Ga3Cu2Y3 [Cmcm] / DFT-r2SCAN (remark: metallic, and in good metals electrons carry most of the heat) / electronic thermal conductivity by Wiedemann Franz at 300 K 14 W/(m K) / bulk over shear modulus 1.69 / longitudinal sound speed 4.87 km/s / transverse sound speed 2.80 km/s / mean sound speed 3.11 km/s / Debye temperature 341 K / minimum lattice thermal conductivity 0.79 W/(m K)
TlPmSiS4 [P21/m] / r2SCAN+rVV10 / electrons per atom (filled shells, Tl 6s) 1.9 / band centre from the valence band top (filled shells, Tl 6s) -3.55 eV / electrons per atom (filled shells, Tl 6p) 0.8 / electrons per atom (filled shells, Pm 5d) 1.7 / electrons per atom (filled shells, Si 3p) 2.2 / electrons per atom (filled shells, S 3p) 4.7
SnAuY2 [Amm2], Sn-119 Mossbauer data / DFT-r2SCAN / isomer shift against CaSnO3 or SnO2 (Sn) 1.76 mm/s / quadrupole splitting (Sn) 0.58 mm/s / field gradient Vzz (Sn) -6.89 ×10²¹ V/m² / field gradient's asymmetry (Sn) 0.22
C16H10F10KNO [P-1] / r2SCAN+rVV10 / mean electron effective mass 0.91 m_e